formula & symmetry & case & theory & result \\
\hline
ordered Ta$_{0.5}$Nb$_{2.5}$Sb & P$\bar{4}$m2 & (1 0 1) slab, TaNb termination above 2 Nb and, on the other side, 2 Sb termination above 2 Nb & r2SCAN meta-GGA & surface energy γ̄ (mean of top and bottom surfaces) 2.09 J/m²; mean surface stress (f$_{xx}$ + f$_{yy}$)/2 (tension positive) 2.8 N/m \\
Ni2VS3 & P21/m & - & r²SCAN+rVV10 & layer thickness z$_{max}$ − z$_{min}$ from atomic coordinates 3.01 Å; basal spacing of the crystal 5.67 Å; d$_{min}$ (interlayer, atom to atom) 3.44 Å \\